Simulation summary

With rVV10, we obtain for a bismuth substitutional on niobium (Bi_{Nb}) (next to 3 S and 3 Se) in ordered NbSnS3.5Se0.5 (P3m1) (1 out of 6) a substitution energy of 2.5 eV. Calculations on an aluminum substitutional on silicon (Al_{Si}) (next to 3 Ge, 3 Mo, 2 Si and 2 Ta) in Mo3TaGe4Si4 (Pm) (1 out of 8) with r²SCAN+rVV10 yield a substitution energy of 0.7 eV. Calculations on a mercury substitutional on indium (Hg_{In}) (site 1 of 2) in In3CuPd12 (P4/mmm) (1 out of 6) with PET-MAD-S 1.6 (machine-learned potential) yield a substitution energy of 1.2 eV. Calculations on a tellurium substitutional on arsenic (Te_{As}) (site 2 of 2) in In7P3As4 (R3) (1 out of 8) with DFT-LDA (remark: doubtful: it includes the strain energy of another functional's geometry) yield a substitution energy of 0.3 eV. Calculations on Zr substituting for Fe (site 1 of 2) in Fe3O4 (Amm2) (1 in 18) with r²SCAN+rVV10 yield a substitution energy of -6.0 eV. Calculations on a cadmium substitutional on scandium (Cd_{Sc}) in InHfSc2 (P4/mmm) (1 out of 16) with MACE-MPA-0 (machine-learned potential) yield a substitution energy of 0.5 eV. Calculations on a lead substitutional on aluminum (Pb_{Al}) in AlCuNiZr (F-43m) (1 out of 8) with GGA-PBEsol (remark: doubtful) yield a substitution energy of 1.3 eV. Calculations on a tin substitutional on magnesium (Sn_{Mg}) (next to 2 Au, 4 Mg and 6 Pt) in AuPt5Mg6 (P2/m) (1 out of 12) with rVV10 (remark: doubtful: it includes the strain energy of another functional's geometry) yield a substitution energy of 1.3 eV. With vdW-DF2, we obtain for a tantalum substitutional on molybdenum (Ta_{Mo}) (site 1 of 2) in ordered NbW0.25Mo0.75 (P4/mmm) (1 out of 12) (remark: doubtful: it includes the strain energy of another functional's geometry) a substitution energy of 0.3 eV. Calculations on a copper substitutional on palladium (Cu_{Pd}) in Pd2Sc2Ge (C2/c) (1 out of 12) with GGA-PBEsol yield a substitution energy of 1.0 eV. With SevenNet-l3i5 (machine-learned potential), we obtain for an iron substitutional on nickel (Fe_{Ni}) in GaNi2La2 (P4/mbm) (1 out of 12) a substitution energy of 1.2 eV. Calculations on an aluminum substitutional on lead (Al_{Pb}) in Pb3Zr5Sb (P6_3/mcm) (1 out of 12) with PET-OMat-S (machine-learned potential) yield a substitution energy of -0.1 eV. Calculations on a phosphorus substitutional on sulfur (P_{S}) in Hg2CdS2Se (Cmc2_1) (1 out of 12) with GGA-PBEsol yield a substitution energy of 1.5 eV. Calculations on a bromine substitutional on selenium (Br_{Se}) in rock-salt tin selenide (Fm-3m) (1 out of 16) with GGA-PBEsol (remark: doubtful) yield a substitution energy of 0.0 eV. Calculations on a tin substitutional on gallium (Sn_{Ga}) in GaNiV4C2 (P-6m2) (1 out of 4) with r²SCAN yield a substitution energy of 0.9 eV. Calculations on a phosphorus substitutional on tellurium (P_{Te}) in AuIr2Te4 (Fd-3m) (1 out of 32) with GGA-PBEsol yield a substitution energy of 0.2 eV.